At the r²SCAN level, the (100) facet of ordered In0.4Al0.6Sb (space group I-4m2) (4.5 Å slab) shows an EA of 3.6 eV. At the SG4 level, the (001) surface of GeSi5 (space group P2/c) (12.3 Å film, hydrogen-capped) shows an EA of 3.9 eV. According to r²SCAN, the (100) facet of calcium metagermanate perovskite (space group Pnma) (8.0 Å slab) has an EA of 4.1 eV. According to DFT-LDA, the (11-20) facet of ordered In0.75Al0.25As (space group P3m1) (8.4 Å slab) has an EA of 4.1 eV. According to rVV10, a 2D form of Sn4GeS5Se5 (space group Cm) (2-layer) (remark: doubtful) has an EA of 6.1 eV. At the HSE12s level, a 2D form of Hf2Zr3S7Se3 shows an EA of 5.0 eV. At the HSE level, the (100) facet of Al6P5Sb (space group C2) (5.9 Å slab) shows an EA of 4.9 eV. At the N12-SX level, the (010) facet of Hg2Zn3Se3Te2 (space group Cm) (4.2 Å slab) shows an EA of 3.2 eV.